| Compound | Case | Functional | Remark | Center of gravity of the scandium d level in the conduction band referenced to the valence band maximum [eV] | E$_{bottom}$(Sc d level in CB) − E$_V$ [eV] | top of the Sc-derived d level resonant in the conduction band, referenced to E$_v$ [eV] | Electron occupancy of the resonant Sc d level in the CB [%] | Sc weight (Sc d level in CB) [%] |
|---|---|---|---|---|---|---|---|---|
| scandium-doped R3m InGaZnO$_4$ with a dopant concentration of 3.1×10²¹ cm⁻³ (25% of the indium sites) | layered Ga/Zn ordering, periodically repeated neutral impurities, r2SCAN lattice of the pure host crystal, spin-orbit coupling not included | TASK on r2SCAN geometries | not checked against measurements | 5.56 | 5.06 | 6.37 | 0.0 | 77 |
| β-Ga2O3 (C2/m) with Sc on 8.33% of the Ga sites (3.2×10²¹ cm⁻³) | periodic array of neutral dopants, site beside 6 O, at the undoped r2SCAN lattice, no spin-orbit coupling | r²SCAN | not checked against measurements | 5.93 | 5.55 | 6.45 | 0.0 | 73 |
| scandium-doped R3m InGaZnO$_4$ with a dopant concentration of 3.1×10²¹ cm⁻³ (25% of the gallium sites) | layered Ga/Zn ordering, periodically repeated neutral impurities, r2SCAN lattice of the pure host crystal, spin-orbit coupling not included | TASK on r2SCAN geometries | not checked against measurements | 6.10 | 5.75 | 6.48 | 0.0 | 72 |